Simulation summary

B3LYP-D4/C-PCM gives the second intermediate in the aqueous cleavage of the Si-O bond of SiF3-OB(OH)3⁻ (a cluster model of borosilicate glass) by HF2⁻ (3 further explicit waters, etchant at 1 mol/L, associative path; at this point: adduct) (remark: continuum solvation is poor at so high a charge) a Si-O distance (bond to the leaving group) of 1.840 Å.
LAK on r2SCAN geometries predicts that an In atom (bonded to 5 O; to 6 O without the defect; 2.33 Å from the defect) at an O vacancy (charge 0; the missing O was bonded to 3 In and 1 Ga; nearest metals In at 1.4 Å, Ga at 2.1 Å, In at 2.3 Å, In at 2.6 Å and Zn at 3.3 Å) in amorphous multicomponent oxide with In, Ga and Zn cations in a mole ratio of 3:2:1 (remark: such values missed their lab check, which had only other elements; a learned potential made the glass; it may ionize in a larger cell) has a quadrupole coupling C_Q of ¹¹⁵In of 198 MHz.
r2SCAN ΔSCF on r2SCAN+rVV10 geometries predicts that a C atom (in CF; bonded to F, and to 2 Ru of the surface) of reacted CF2 (split into CF (on Ru) and F (on Al)) on clean RuAl(110) surface (coverage 1.00 per nm²) (remark: not checked against measurements; other products may be lower) has a core-level C 1s binding-energy shift (relative to C bonded to 2 F in gaseous CF2, after adding the adsorbate-free surface's work function) of -7.99 eV, an initial-state part of the C 1s shift (relative to C bonded to 2 F in gaseous CF2, after adding the adsorbate-free surface's work function) of -1.89 eV and a final-state (screening) part of the C 1s shift (relative to C bonded to 2 F in gaseous CF2, after adding the adsorbate-free surface's work function) of -6.10 eV.
r2SCAN-D4/SMD//B3LYP-D4 with 12 explicit outer waters predicts that the complexation of [HfCl$_3$(OH)(H$_2$O)$_2$] by Cl⁻ in water that consumes H⁺ and yields [HfCl$_4$(H$_2$O)$_2$] plus H$_2$O (remark: not checked against measurements, and ωB97M-V/SMD's mean absolute error on binding constants is 1.8 log units) has a log10 of the equilibrium constant at 25 °C of -3.7.
RPBE//rev-vdW-DF2 gives the reaction SiClN(CH3)2* → N(CH3)2* + SiCl* on Si-terminated C54-TiSi2(111) an activation barrier from the adsorbed reactant of 0.58 eV.
r2SCAN+rVV10 gives butyl(dimethylamino)dimethylsilane adsorbed on Cu(111) (clean surface) (1.48 nm² cell) a change in the cell's dipole moment on adsorption (positive if its positive end points outward) of 0.84 e Å, a change in work function on adsorption of -1.02 eV, a zero-point correction to the adsorption energy of -0.02 eV and a harmonic entropy of adsorption (250 °C, 1 bar) of -216 J/(mol K).
r2SCAN+rVV10 gives an m-HfO$_2$ (001) slab in vacuum (P21/c, 6 cation layers) (bare) (remark: not checked against measurements) a surface stress along the cell's 5.09 Å edge (positive if tensile) of 3.13 N/m, a surface stress perpendicular to the cell's 5.09 Å edge (positive if tensile) of 4.37 N/m and a magnitude of the shear surface stress along the cell's 5.09 Å edge of 5.72 N/m.
r2SCAN+rVV10 gives lutetium-doped wurtzite GaN (8.33% of cation sites) ((0001) film at +1% biaxial strain, one quasi-random Ga44Lu4N48 cell) a mean Born effective charge of Ga (perpendicular to c) of 2.67 e, a mean Born effective charge of Ga (along c) of 2.78 e, a mean Born effective charge of Lu (perpendicular to c) of 2.80 e, a mean Born effective charge of Lu (along c) of 3.22 e, a mean Born effective charge of N (perpendicular to c) of -2.68 e and a mean Born effective charge of N (along c) of -2.82 e.
CCSD(T)//ωB97X-D3(BJ) predicts that the gas-phase dissociation SiMe2Br → SiMeBr + CH3 (remark: not checked against measurements) has a bond dissociation energy at 0 K of 2.35 eV.
HSE06 (partly with r2SCAN force constants) + T-matrix and Boltzmann transport gives the point defect Se$_{Si}$ in diamond cubic Si (charge +2, no free-carrier scattering, 1e20 defects/cm³) (remark: the same calculation in r2SCAN missed its lab check on dopants that give free carriers; from a small supercell, whose images affect the defect strongly) a mean phonon-defect scattering rate from the force-constant change alone (1 THz) of 0.021 ns⁻¹, a mean phonon-defect scattering rate from the force-constant change alone (1.5 THz) of 0.12 ns⁻¹, a mean phonon-defect scattering rate from the force-constant change alone (2 THz) of 0.42 ns⁻¹, a mean phonon-defect scattering rate from the force-constant change alone (3 THz) of 3.4 ns⁻¹, a mean phonon-defect scattering rate from the force-constant change alone (4 THz) of 29 ns⁻¹ and a mean phonon-defect scattering rate from the force-constant change alone (6 THz) of 21 ns⁻¹.
scalar-relativistic r2SCAN predicts that the isolated neutral Sb–Te diatomic system (lowest electronic state found, the interaction energy over the bare nuclei's repulsion) (remark: not checked against measurements) has a screening function (2.4 Å apart) of -0.000160.
PBE0-D3(BJ)/SMD//B3LYP-D4 predicts that the aqueous etch step in which HF breaks the Si-N bond of SiF$_2$-NH in silicon nitride modeled as the ring cluster SiF$_2$NH(SiH$_2$NH)$_2$ (3 further explicit waters, etchant at 1 mol/L, associative path) (remark: this method missed its lab check) has a Gibbs energy of the third intermediate relative to the separated reactants (adduct, 25 °C) of 2.1 kJ/mol, a Gibbs energy of the fourth transition state relative to the separated reactants (Si-N breaks, 25 °C) of 13.6 kJ/mol and a Gibbs energy of the product complex relative to the separated reactants (25 °C) of -55.1 kJ/mol.
DFT (r2SCAN) predicts that the point defect H$_{Sb}$ in zinc-blende AlSb (charge -2, H relaxed off the site, like an interstitial beside a vacancy) (remark: rough, as an atom is too loosely held to be harmonic) has a stretching force constant between H and Al (the nearest Al among the neighbors of H and of its starting site) of 6.9 eV/Å², a stretching force constant between H and Al (the 2nd nearest Al among the neighbors of H and of its starting site) of 1.8 eV/Å², a stretching force constant between H and Al (the 3rd to 4th nearest Al among the neighbors of H and of its starting site) of 0.1 eV/Å² and a stretching force constant between H and Sb (the 2 nearest Sb among the neighbors of H and of its starting site) of 0.5 eV/Å².
r2SCAN+rVV10 predicts that the reaction Si-H + H2O → Si-OH + H2 of one molecule with one Si-H bond in amorphous H$_{12}$Si$_{108}$ (a-Si:H, 10 at.% H) (at one 1.5 Å bond picked for a low transition state, with the attacked Si bonded to H at 1.50, Si at 2.30, Si at 2.32 and Si at 2.32 Å, and the leaving H to 1 Si) (remark: this method missed its lab check on reaction energies; a learned potential made the glass; some cells of the glass have a lower form) has a free energy of reaction (each gas at 1 bar, with the by-product removed to the gas, 25 °C) of -0.81 eV, a free energy of reaction (each gas at 1 bar, with the by-product removed to the gas, 400 °C) of -0.73 eV and a free energy of reaction (each gas at 1 bar, with the by-product removed to the gas, 900 °C) of -0.67 eV.
PBEsol ΔSCF on r2SCAN+rVV10 geometries gives a surface Si atom (bonded to H, 4 Ni and Si; 0.1 Å above the adsorbate-free surface's top heavy atom; one of 2 alike) beside reacted Si2H6 (split into H4Si2 (on Ni) and 2 × H (on Si)) on pristine (010) facet of Pnma NiSi (smallest lattice constant b) (coverage 0.89 per nm²) (remark: its lab check passed, but had no case like this; the thin slab distorts; the surface is metastable, as it has a lower form; other products may be lower) a core-level Si 2p3/2 binding energy (from the Fermi level, calibrated to one measured line) of 99.38 eV and a core-level Si 2p3/2 binding-energy shift (relative to the substrate's own line) of -0.38 eV.
ωB97M-V//ωB97X-D3(BJ) gives the gas-phase reaction SiHCl$_3$ + N$_2$H$_4$ → SiHCl$_2$NHNH$_2$ + HCl a reaction enthalpy at 298 K of 17.1 kJ/mol, a Gibbs energy of reaction at 100 °C and 1 bar of 19.0 kJ/mol, a Gibbs energy of reaction at 200 °C and 1 bar of 19.5 kJ/mol, a Gibbs energy of reaction at 300 °C and 1 bar of 19.8 kJ/mol and a Gibbs energy of reaction at 400 °C and 1 bar of 20.0 kJ/mol.
B2GP-PLYP-D3(BJ)//ωB97X-D3(BJ) gives the gas-phase dissociation IrCp(CO) → IrCp + CO (remark: not checked against measurements; a ground state's spin is unsure) a bond dissociation energy at 0 K of 3.09 eV.
r2SCAN + a Boltzmann size-effect model predicts that NbPd$_2$ [Immm] ((110) top surface, current in that plane and perpendicular to [1-10], single crystal with fully diffuse surfaces) (remark: not checked against measurements; its bulk resistivity comes from a calculation that missed its lab check) has a square-wire resistivity at 295 K (5 nm wide) of 52.3 μΩ cm, a square-wire resistivity at 295 K (10 nm wide) of 36.6 μΩ cm and a square-wire resistivity at 295 K (20 nm wide) of 28.4 μΩ cm.
ωB97M-V//ωB97X-D3(BJ) predicts that the gas-phase dissociative electron attachment e⁻ + HfCp2Me2 → HfCp2Me⁻ + CH3 (remark: not checked against measurements) has a thermochemical threshold energy at 0 K of 2.86 eV.
r2SCAN on HSE06 geometries predicts that B on Si's site next to interstitial H in 4H-SiC [P63mc] (4H polytype, charge -1, spin 1/2, on the hexagonal site of Si, about C3v symmetry, nucleus: B with 3 C at 1.66 to 1.67 Å and 1 H at 1.71 Å, part of the defect and with the most spin) has a quadrupole coupling eQVzz/h of ¹¹B of 1.48 MHz and a net spin on the atom (in its Voronoi cell) of 0.340 electrons.
DFT (r2SCAN) predicts that a regular In-O bond near the interface of amorphous Al2O3 on amorphous InGaZnO4 (2.0 Å into the amorphous InGaZnO4 from interface 1, total charge 0, reaction: In-O + NH3 → In-NH2 + H-O) (remark: one path at one site in one model; the bonds that change differ from those named; an end point may not be fully relaxed; the path dips below its end; not checked against measurements) has a reaction energy (final less initial state) of 0.38 eV.
DFT (r2SCAN) gives the P21/c monoclinic phase of HfO$_2$ with Ba dopants at 3.12% of cation sites and charge-neutralizing O vacancies at 1.56% of sites (clamped to the polar phase's (001) plane at +3% biaxial strain, in its own lowest orientation, one quasi-random Hf31BaO63 cell) (remark: not checked against measurements) a calculated band gap (counting any defect levels) of 4.57 eV.
PBEsol on HSE06 geometries predicts that C on O's site next to Ga on Si's site in α-quartz SiO2 [P3221] (charge 0, spin 1/2, about C1 symmetry, nucleus: Si with 3 O at 1.61 to 1.62 Å and 1 C at 1.83 Å, 1.83 Å from the atom with the most spin) has a net spin on the atom (in its Voronoi cell) of 0.035 electrons.
r2SCAN+rVV10//rev-vdW-DF2 gives the reaction 2 Ni(EtCp)2(g) + SiCl4(g) + 4 H2(g) → Ni2Si(s) + 4 EtCpH(g) + 4 HCl(g) (EtCpH: 1-ethylcyclopentadiene) (remark: this method missed its lab check, putting depositions too far uphill) an electronic reaction energy of 0.38 eV, a reaction free energy with each gas at 1 bar (200 °C) of -0.40 eV, a reaction free energy with each gas at 1 bar (300 °C) of -0.61 eV and a reaction free energy with each gas at 1 bar (400 °C) of -0.83 eV.
PBEsol on r2SCAN geometries predicts that an extra La atom in organosilicate glass (SiCOH) with CH2 as a quarter of its bridges (charge +1, Fermi level at mid-gap, mean over cells' lowest sites) (remark: not checked against measurements; the glass is a bond-switching model) has a solution energy (against bulk La) of 0.00 eV and a solution energy (against a free La atom) of -4.74 eV.
rev-vdW-DF2 predicts that Si adatom on Ru(0001) precovered with 11.8 F atoms per nm² (1.02 nm² cell) has a net Bader charge on the adsorbate of 0.83 e, a work function change on adsorption of -0.01 eV and a highest harmonic wavenumber of the adsorbate of 278 cm-1.
HSE06 on r2SCAN geometries predicts that an O atom (neighbours Ga at 1.85 Å (which has 4 O), In at 2.20 Å (4 O), In at 2.22 Å (5 O), In at 2.32 Å (4 O); 2.76 Å from the defect) at an O vacancy holding one H (charge 0; as H on metal; the missing O was bonded to 1 In, 1 Ga and 1 Zn; nearest metals In at 1.7 Å, Zn at 2.2 Å, Zn at 3.2 Å, In at 3.4 Å and Ga at 3.4 Å) in amorphous InGaZnO$_4$ with a low mass density of 4.75 g cm⁻³ (remark: not checked against measurements; a learned potential made the glass; this form is never the stable one in HSE06) has an isotropic ¹⁷O hyperfine coupling of -54.6 MHz, a principal ¹⁷O hyperfine value (smallest in size) of -45.7 MHz, a principal ¹⁷O hyperfine value (middle in size) of -46.1 MHz and a principal ¹⁷O hyperfine value (largest in size) of -72.1 MHz.
PBE0-D3(BJ)//ωB97X-D3(BJ) gives the splitting of a free IrH$_2$F molecule into neutral IrH$_2$ and F fragments (remark: not checked against measurements) a bond dissociation energy at 0 K of 3.94 eV.
r2SCAN+rVV10 with HSE06 band edges gives the point defect Bi$_{Sn}$ in alpha-SnO [P4/nmm] (with the pure elements as reservoirs) (remark: an unsure finite-size correction; not checked against measurements) a formation energy with Fermi level in mid gap of 1.17 eV and a most stable charge with Fermi level in mid gap of 1 e.
transition-state theory on r2SCAN+rVV10 gives the reaction [C4H9N]H* + Ru(EtCp)2 → [C4H9N]Ru(EtCp)* + EtCpH (Ru(EtCp)2 = bis(ethylcyclopentadienyl)ruthenium) at a full inhibitor layer of butylamine (bound by BuNH2 → C4H10N* + ½ H2; 5.6 per nm²), less one molecule per cell, on clean TiN(100) surface (1.78 nm² cell, gas at 10 Pa) (remark: not checked against measurements; a lower path may exist; from a constrained structure, not a true saddle; with estimated vibrations) a Arrhenius activation energy of the reaction from the adsorbed state (250 °C) of 6.17 eV, a log10 of the prefactor of the reaction from the adsorbed state in s⁻¹ (250 °C) of 13.5, a log10 of the rate constant of the reaction from the adsorbed state in s⁻¹ (250 °C) of -46.0 and a log10 of the reaction probability per collision (250 °C) of -56.7.
rev-vdW-DF2//r2SCAN+rVV10 gives AlMe3 adsorbed on bare amorphous Al2O3 (coverage 0.90 per nm², reacted: split into AlC2H6 (on Al and O) and CH3 (on Al), 1 Al-C bond opened) (remark: not checked against measurements; one small patch, and a learned potential made the glass; counts from the monomer, though the vapour can be largely dimers; other products may be lower) a reactive adsorption energy from the gas (negative if exothermic) of -2.85 eV.
r2SCAN on HSE06 geometries gives the point defect V$_{Ge}$ in tetragonal GeO$_2$ (charge -2, spin 1, about Ci symmetry, nucleus: O with 2 Ge at 1.77 to 1.78 Å, 2.77 Å from the atom with the most spin, mean of 2 alike) (remark: in a test radical the isotropic part was over 25% off the all-electron value) an isotropic ¹⁷O hyperfine coupling a of -5.26 MHz and an axial ¹⁷O hyperfine coupling b (A∥ = a + 2b) of -3.04 MHz.